Crystal & Symmetry & System & Method & Result \\
\hline
Al$_{10}$Fe$_2$Ce(111) & Cmcm & terminated by 0.5 Al (out of 2 Al) over Al, Al, Al, Al, 2 Fe, Al, Al, Al, Al, 2 Al and 2 Al and, on the other side, terminated by 1.5 Al (out of 2 Al) over 2 Al and CeAl & r²SCAN & surface energy averaged over both terminations 1.58 J m⁻²; average of the principal surface stresses (mean of both faces, tension positive) 1.0 N/m \\
Ga$_3$Ca$_3$SbSi$_2$O$_{14}$(10$\bar{1}$0) & P321 & terminated by O over Ca, from the bulk band edges & HSE & EA 3.41 eV \\
Rb$_2$CdSe$_2$O$_6$ & R$\bar{3}$m & interstitial H & HSE & transition level (+1/−1) above E$_v$ 3.47 eV; transition level (+1/−1) below E$_c$ 1.98 eV \\
tetragonal strontium molybdate & - & Mo-on-Sr antisite, in the growth limit that most favours this defect & r2SCAN with HSE06 band edges & defect formation energy ΔH$_D$,q (q = +3, E$_F$ = E$_V$) -4.93 eV; defect formation energy ΔH$_D$,q (q = +2, E$_F$ = E$_V$) -2.94 eV; defect formation energy ΔH$_D$,q (q = +1, E$_F$ = E$_V$) -0.44 eV; defect formation energy ΔH$_D$,q (q = -1, E$_F$ = E$_V$) 8.08 eV; defect formation energy ΔH$_D$,q (q = -2, E$_F$ = E$_V$) 13.03 eV; defect formation energy ΔH$_D$,q (q = -3, E$_F$ = E$_V$) 18.80 eV \\
RuP$_3$O$_9$ & P$\bar{1}$ & - & r²SCAN & net spin moment 0.00 μB/atom \\
hafnium trisulfide (HfS$_3$) & P2$_1$/m & neutral Hf vacancy, in the hafnium-rich limit & r2SCAN+rVV10 & energy of formation 7.85 eV \\
FeCoLa$_2$O$_6$(10$\bar{1}$1) & R$\bar{3}$ & terminated by a half layer of Co over O, from the bulk band edges & r2SCAN+U & EA 2.50 eV \\
diamond-cubic germanium & Fd$\bar{3}$m & interstitial H & r2SCAN with HSE06 band edges & zero-phonon line (ZPL) for electron capture at q = 0 0.55 eV; lattice relaxation energy for electron capture by the 0 charge state 1.00 eV \\